Calculated properties

formula & case & theory & remark & base-10 logarithm of the per-site net rate in s⁻¹ at 150 °C, assuming no competing reactions & base-10 logarithm of the per-site net rate in s⁻¹ at 250 °C, assuming no competing reactions & base-10 logarithm of the per-site net rate in s⁻¹ at 350 °C, assuming no competing reactions \\
\hline
0.25 ML O(hcp)/Ru(0001) in the (2×2) phase & reaction Ru(tmm)(CO)3 → C7H5O3Ru* + H* (by C-H scission, on the surface's metal atoms; Ru(tmm)(CO)3 = tricarbonyl(trimethylenemethane)ruthenium) at a full inhibitor layer of aniline (bound by aniline → C6H6N* + ½ H2; 4.0 per nm²), surface cell area 1.76 nm², p = 10 Pa & transition-state theory on r2SCAN+rVV10 & not checked against measurements; an unconfirmed saddle; assumes that the H is carried off; includes a rearrangement of the surface; the inhibitors move aside, over an unknown barrier; with estimated vibrations & -19.8 & -16.5 & -14.3 \\